First-principles data

r2SCAN on HSE06 geometries run on β-Si3N4 in P63/m, No. 176, Mg_Si, charge 0, spin 1, about Cs symmetry, nucleus: N with 3 Si at 1.74 to 1.77 Å, 2.84 Å from the atom with the most spin, mean of 2 alike finished: ¹⁴N quadrupole coupling constant e²qQ/h = -1.37 MHz, net unpaired spin inside the atomic Voronoi polyhedron = 0.099 electrons